Calculated properties

* a-Si₃N₄ slab terminated by NH₂ (4.3 nm⁻²) and NH (4.3 nm⁻²), reaction N-H* + Si2Cl6 → N-SiCl3* + SiHCl3, 1.16 nm² slab cell, gas phase at 10 Pa: transition-state theory on r²SCAN+rVV10 (remark: this method missed its lab check on sticking probabilities; a higher saddle may lie on the way; includes a surface proton's move; its edge-sharing tetrahedra may be unusually reactive; one patch of a glass that a learned potential made; the slab has a lower form; with estimated vibrations) base-10 logarithm of the Arrhenius A factor for reaction from the adsorbed precursor state in s⁻¹ at 250 °C 13.3, base-10 logarithm of the unimolecular rate constant from the adsorbed state in s⁻¹ at 250 °C 4.6
* isolated neutral Sc–Co atom pair, lowest-energy electronic solution found, head-on encounter, energy as E_CM: scalar-relativistic CCSD(T) (remark: not checked against measurements) r_min(E = 1000 eV) 0.507 Å, r_min(E = 3000 eV) 0.3404 Å
* dissociation step *CHC(O)O → *CO₂ + *CH on the (211) facet of Rh: rev-vdW-DF2 (remark: not checked against measurements) ΔE of reaction with adsorbates at infinite separation -0.66 eV
* second intermediate in the aqueous cleavage of the Si-N bond of Si(NHSiH3)3-NH2 (a cluster model of silicon nitride) by water (helped by acetic acid), 3 further explicit waters, etchant at 1 mol/L, associative path; at this point: adduct: B3LYP-D4/C-PCM length of the Si–N bond to the leaving group 2.130 Å, Si–O distance to the incoming group 1.683 Å, angle between the newly formed bond and the leaving-group bond 86 °
* OH⁻-mediated Si–N bond breaking in the Si(NHSiH₃)(NH₂)₂-NHSiH₃ cluster model of silicon nitride in water, extra explicit waters: 3, etchant: 1 M, mechanism: associative: ωB97M-V/SMD//B3LYP-D4 (remark: this method missed its lab check; the change with temperature is unreliable; ωB97M-V's Si-N barriers are far below those from measured etch rates) free energy of activation ΔG_act (80 °C, max. rise from reactants or any prior minimum) 71.0 kJ mol⁻¹, lg(k/s⁻¹) per bond from Eyring theory at 80 °C and c(etchant) = 1 mol/L 2.4
* amorphous In-Ga-Zn oxide (In:Ga:Zn = 2:3:1), O atom (bonded to 2 In and 2 Zn; 3.80 Å from the defect) at an O vacancy (charge +2; the missing O was bonded to 2 In, 1 Ga and 1 Zn; nearest metals Ga at 1.7 Å, Zn at 2.1 Å, In at 2.4 Å, In at 2.5 Å and In at 3.5 Å): DFT-r2SCAN (remark: such values missed their lab check; a learned potential made the glass; includes a lasting rearrangement of the glass) ¹⁷O NMR quadrupolar coupling parameter C_Q -1.80 MHz, electric-field-gradient (EFG) asymmetry η 0.41
* isolated neutral Ne–Ca atom pair, lowest state found, E(AB) − E(A) − E(B): scalar-relativistic CCSD(T) (remark: not checked against measurements) interaction energy at a separation of 1.5 Å 7.105 eV, interaction energy at a separation of 1.6 Å 4.692 eV, interaction energy at a separation of 1.8 Å 2.108 eV, interaction energy at a separation of 2 Å 1.044 eV, interaction energy at a separation of 2.2 Å 0.601 eV, interaction energy at a separation of 2.4 Å 0.397 eV
* Σ9 (221)/[11̄0] symmetrical tilt grain boundary of fcc silver: PBEsol + Landauer transport (remark: the same calculation in r2SCAN missed its lab check) resistance-area product 0.265 fΩ m², average electron reflection coefficient 18.9 %, ballistic Landauer conductance per unit area 0.7123 ×10¹⁵ S/m²
* gas-phase dissociative ionization e⁻ + Zn(CH2SiMe3)Cl → Zn(CH2SiMe3)⁺ + Cl + 2 e⁻: ωB97M-V//ωB97X-D3(BJ) (remark: not checked against measurements) thermochemical threshold at 0 K 11.59 eV
* CHCH₂CCCHCHC* + O* → CHCHCCCHCHC* + OH* on Ir(211): rev-vdW-DF2 (remark: this method missed its lab check) energy barrier measured from the isolated adsorbed reactants 0.95 eV
* gaseous Ba(OH)⁺, singlet, cation of: hydroxobarium: ωB97X-D3(BJ) harmonic vibrational frequency of mode 1 of 4 (ascending order) 472 cm^-1, harmonic vibrational frequency of mode 2 of 4 (ascending order) 486 cm^-1, harmonic vibrational frequency of mode 3 of 4 (ascending order) 590 cm^-1, harmonic vibrational frequency of mode 4 of 4 (ascending order) 3924 cm^-1
* gas-phase reaction PdCp(allyl) + H2 → Pd(allyl)H + CpH: ωB97M(2)//PBE0-D3(BJ) (remark: not checked against measurements) enthalpy change of the reaction at 298 K 157.6 kJ mol⁻¹
* hydroxylated anatase TiO₂(001) at a terminal OH coverage of 4.7 nm⁻², C atom (in C4H12N2Ti; bonded to 3 H and N; one of 4 alike) of the adsorbed product of the step O-H* + O-Ti(NMe2)3* → (O)2Ti(NMe2)2* + HNMe2 (earlier: Ti(NMe2)4 binds at O-H and loses NMe2 as HNMe2), coverage 0.78 × 10¹⁴ cm⁻²: PBEsol ΔSCF on r²SCAN+rVV10 geometries (remark: its lab check passed, but had no case like this; the real surface's full reconstruction is left out; the product may have lower forms) E_B(C 1s) (adsorbate-free surface E_vac = 0, calibrated to one experimental line) 290.92 eV
* gaseous CClBr2, name: dibromochloromethyl radical: CCSD(T)//ωB97X-D3(BJ) (remark: not checked against measurements) ionisation energy (vertical) 8.22 eV, vertical EA 0.97 eV, AEA 2.29 eV, vertical detachment energy (VDE) of the anion 3.25 eV
* gas-phase dissociative ionization e⁻ + GeMe2(NH2) → GeMe(NH2) + CH3⁺ + 2 e⁻: ωB97M-V//ωB97X-D3(BJ) (remark: not checked against measurements) thermochemical threshold at 0 K 11.17 eV
* thermal atomic layer deposition of NiAl from Ni(CH₂CHCH₂)₂ followed by Al(C₂H₅)₃ on the mixed Al/Ni-terminated NiAl(110) surface, doses: 10 Pa for 2 s then 100 Pa for 10 s, with 5 s purges: a mean-field microkinetic model on rev-vdW-DF2 (worse than guessing on published processes) (remark: this model missed its lab check; growth from the precursor alone may be false; the model has no sink for the precursor's carbon, so any that stays limits growth; no growth of NiAl, with solid C favoured; that may be false, as this functional puts deposition too far uphill; not yet steady) net Al atom uptake per ALD cycle at 100 °C 0.00 atoms/nm², net Ni atom uptake per ALD cycle at 100 °C 0.00 atoms/nm², net Al atom uptake per ALD cycle at 200 °C 0.080 atoms/nm², net Ni atom uptake per ALD cycle at 200 °C 0.053 atoms/nm²